| Formula | Case | Theory | Remark | Nuclear quadrupole coupling constant C_Q of ¹⁷O [MHz] |
|---|---|---|---|---|
| low-density non-crystalline InGaZnO4 (mass density 5.53 g/cm³) | O atom (bonded to 3 In and 1 Ga; 2.96 Å from the defect) at interstitial H (charge +1; as a hydroxyl; nearest metals Ga at 2.3 Å, Ga at 2.3 Å, Zn at 2.5 Å, In at 2.9 Å and In at 3.0 Å) | HSE06 on r²SCAN geometries | such values missed their lab check; a learned potential made the glass; includes a lasting rearrangement of the glass | -3.43 |